PBEsol run on Ga3P2As (P3m1), Al substituting for Ga (next to 4 P), 1 in 12 (remark: doubtful) finished: ΔE_sub = -0.33 eV
PET-OMat-S+D3(BJ) (machine-learned potential) run on MgGa2GeN4 (Pmm2, #25), In-for-Ge substitution (InGe), biaxially strained by +2% in the ordered crystal's own (001) plane, 1 out of 4 finished: ΔE_sub = 1.80 eV
PBE run on KAg2SbS4 (I-42m, #121), Mn-for-Ag substitution (MnAg), site fraction 1/8 (remark: doubtful) finished: ΔE_sub = -0.25 eV
PBE run on alpha-CdSO4 (Pmn21, #31), Ga-for-Cd substitution (GaCd), site fraction 1/4 finished: ΔE_sub = 1.18 eV
MACE-MPA-0 (machine-learned potential) run on Ta2NbN3 (P-6, #174), C-for-N substitution (CN), site fraction 1/18 finished: ΔE_sub = 1.78 eV
MACE-MPA-0+D3(BJ) (machine-learned potential) run on In2GaN3 (P63mc, #186), O-for-N substitution (ON) (next to 1 Ga and 3 In), site fraction 1/18 finished: ΔE_sub = -2.69 eV
r2SCAN run on ScGaAlInO6 (R3, #146), Pb-for-Sc substitution (PbSc), site fraction 1/4 finished: ΔE_sub = 7.87 eV
PET-MAD-S 1.6 (machine-learned potential) run on zinc-blende SiGe (F-43m), Sb substituting for Ge, 1 in 16 finished: ΔE_sub = 0.74 eV